Comparing methods with experiment: density

KBe2(BO3)F2 (R32)
- experiment: 2.4 g/cm³ (single crystal)
- experiment: 2.41 g/cm³ (single crystal)
- calculated, r2SCAN: 2.44 g/cm³
- calculated, r2SCAN+rVV10: 2.53 g/cm³
- calculated, PBEsol: 2.397 g/cm³

BaTb2S4 (Pnma)
- experiment: 5.32 g/cm³ (CaFe2O4 type, X-ray density)
- calculated, r2SCAN+rVV10: 5.4 g/cm³
- calculated, r2SCAN: 5.32 g/cm³

CaMg(AsO4)(OH) (P212121)
- experiment: 3.74 g/cm³ (adelite)
- calculated, r2SCAN: 3.71 g/cm³

pyrite-type NiSe2
- experiment: 6.792 g/cm³ (pyrite, powder, X-ray)
- calculated, r2SCAN: 6.55 g/cm³
- calculated, PBE: 6.88 g/cm³
- calculated, r2SCAN+rVV10: 6.69 g/cm³

ZnSeO3·H2O (P21/c)
- experiment: 3.83 g/cm³ (monoclinic)
- experiment: 3.886 g/cm³ (monoclinic, calculated from lattice parameters, X-ray density)
- calculated, r2SCAN: 3.86 g/cm³
- calculated, r2SCAN+rVV10: 4.06 g/cm³

Mn2(SO4)3 (R-3)
- experiment: 3.24 g/cm³ (hexagonal)
- calculated, r2SCAN: 3.05 g/cm³
- calculated, r2SCAN+U: 3.03 g/cm³

SrMgB2O5 (P21/c)
- experiment: 3.499 g/cm³ (calculated from X-ray cell, X-ray diffraction)
- calculated, r2SCAN: 3.5 g/cm³

rock-salt RbCl (Fm-3m)
- experiment: 2.8 g/cm³ (halite type)
- experiment: 2.8256 g/cm³ (210 K)
- experiment: 2.76 g/cm³ (cubic, 298 K)
- experiment: 2.818 g/cm³ (rock salt, 298 K, X-ray density)
- calculated, PBEsol: 2.867 g/cm³
- calculated, PBE: 2.671 g/cm³
- calculated, r2SCAN: 2.779 g/cm³

L12 ScAl3
- experiment: 3.032 g/cm³ (X-ray density)
- calculated, LDA: 3.19 g/cm³
- calculated, r2SCAN: 3.06 g/cm³
- calculated, PBE: 3.019 g/cm³

Bi2O3 (P21/c)
- experiment: 9.371 g/cm³ (α (bismite), 298 K, X-ray density)
- experiment: 9 g/cm³ (bismite)
- experiment: 9.2 g/cm³ (α, directly measured density)
- experiment: 9.33 g/cm³ (296.45 K)
- calculated, r2SCAN: 8.34 g/cm³

Np2S3 (Pnma)
- experiment: 8.9 g/cm³ (orthorhombic)
- calculated, r2SCAN: 8.21 g/cm³

YbF2 (Fm-3m)
- experiment: 7.985 g/cm³ (cubic)
- calculated, r2SCAN+rVV10: 8.35 g/cm³
- calculated, PBE: 7.79 g/cm³
- calculated, r2SCAN: 8.22 g/cm³

Co3V2O8 (Cmce)
- experiment: 4.7 g/cm³ (orthorhombic)
- experiment: 4500 kg/m³, or 4.5 g/cm³
- calculated, r2SCAN+U+rVV10: 4.75 g/cm³
- calculated, r2SCAN+U: 4.69 g/cm³
- calculated, r2SCAN: 4.79 g/cm³

Ba3PbBi6Se13 (P21/m)
- experiment: 7.081 g/cm³ (monoclinic, 168 K, X-ray density from cell)
- calculated, r2SCAN+rVV10: 6.96 g/cm³

NaMnSb (P4/nmm)
- experiment: 4.39 g/cm³ (Cu2Sb type, measured density)
- calculated, HSE06: 4.068 g/cm³
- calculated, PBE: 4.59 g/cm³
- calculated, PBEsol: 4.809 g/cm³

stannite Cu2HgSnSe4
- experiment: 6.45 g/cm³ (tetragonal)
- experiment: 6.531 g/cm³ (stannite, 300 K, X-ray)
- calculated, HSE06: 6.35 g/cm³
- calculated, PBE: 6.173 g/cm³
- calculated, PBEsol: 6.532 g/cm³